{"compound": "Au2PdF8", "space_group": "C2/m, No. 12", "method": "r²SCAN+rVV10", "electron affinity of the monolayer [eV]": 7.11, "layer thickness z_max − z_min from atomic coordinates [Å]": 2.50, "interlayer spacing in the crystal [Å]": 3.68, "distance of closest approach between atoms of different layers [Å]": 2.64}
{"compound": "PdNi2Se6", "space_group": "C2/m, No. 12", "method": "r²SCAN+rVV10", "electron affinity of the monolayer [eV]": 4.97, "layer thickness z_max − z_min from atomic coordinates [Å]": 2.67, "interlayer spacing in the crystal [Å]": 4.95, "distance of closest approach between atoms of different layers [Å]": 3.08}
{"compound": "AgAuC4S4O12F12", "space_group": "C2/c", "method": "r²SCAN+rVV10", "electron affinity of the monolayer [eV]": 5.82, "layer thickness z_max − z_min from atomic coordinates [Å]": 9.00, "interlayer spacing in the crystal [Å]": 10.60, "distance of closest approach between atoms of different layers [Å]": 2.81}
{"compound": "PbSe6Br2", "space_group": "C2/m, No. 12", "method": "r²SCAN+rVV10", "electron affinity of the monolayer [eV]": 4.34, "layer thickness z_max − z_min from atomic coordinates [Å]": 4.15, "interlayer spacing in the crystal [Å]": 6.73, "distance of closest approach between atoms of different layers [Å]": 3.61}